r2SCAN+rVV10 on r2SCAN geometries run on cubic silicon (Si) (space group Fd3̄m, No. 227), (111) cleavage through a layer of substitutional As on Si sites, As coverage of the plane 7.8 atoms nm⁻² or 1 per primitive 1×1 cell, no net cell charge, cleavage through a 2.36 Å interlayer gap (remark: not checked against measurements; the guests' form in the crystal is probably only metastable) finished: W_sep(with As) − W_sep(pure) per As atom for rigid cleavage = -2.00 eV, maximum traction under rigid separation (estimated at the r2SCAN peak-traction opening) = 8.27 GPa, relative change in cohesive strength vs. the pure crystal (estimated at the r2SCAN peak-stress separation) = -63.6 %